First-principles data

TS2 for Sn–O cleavage in Sn(OH)3-OSn(OH)3 (SnO2 cluster model) by F⁻ in water, 1 further explicit water, etchant at 1 mol/L, a path on which the metal first binds the new group; at this point: H transfer / B3LYP-D4/C-PCM / internuclear distance of the scissile Sn–O bond to the leaving group: 2.070 angstrom / imaginary frequency magnitude: 1314 cm⁻¹